First-principles data

Calculations on the band of the Ge-B stretch of BH2 bonded to Ge and Si (mixed with the Si-B stretch of BH2 bonded to Ge and Si; motion of the slab's own bonds; one mode per cell) at the reacting site after the step B2H6(g) → BH3* + BH3(g) (at the two atoms of one dimer (bare Si and bare Ge)) on otherwise hydrogen-saturated 2×1 silicon (001) surface (A$_{cell}$ = 2.4 nm²) with rev-vdW-DF2 (remark: the product may have lower forms) yield a d$_{avg}$ of the bonds involved in the stretching mode of 2.137 Å.
With GGA-PBEsol, we obtain for the band of the antisymmetric C-H stretch of CH3 bonded to C (the lower in wavenumber of 2 such; 2 modes per cell) at the reacting site after the step O-H* + Hf(MeCp)2Me(OMe) → O-Hf(MeCp)2(OMe)* + CH4 on hydroxylated α-cristobalite SiO$_{2}$(101) (single silanols, 4.9 OH/nm²) (A$_{cell}$ = 1.6 nm²) (remark: the product may have lower forms) a d$_{avg}$ of the bonds involved in the stretching mode of 1.103 Å.